At the DFT-PBEsol level, the HgSe(100) surface (space group Pmn2₁) (t_film = 15.8 Å) shows an electron affinity of 4.8 eV.
According to DFT-HSE06, the tetragonal WO₃(101) surface (space group P4/ncc) (t_film = 6.6 Å) has an electron affinity of 6.0 eV. In the lab, WO3 (P21/c) shows an electron affinity of 6.4 eV.
At the r²SCAN+D3(BJ)-ATM level, the ZnSeF(100) surface (space group C2) (t_film = 10.2 Å) shows an electron affinity of 4.3 eV.
According to HISS+SOC, the TlCO₂H(001) surface (space group Pnna) (t_film = 8.7 Å) has an electron affinity of 3.0 eV.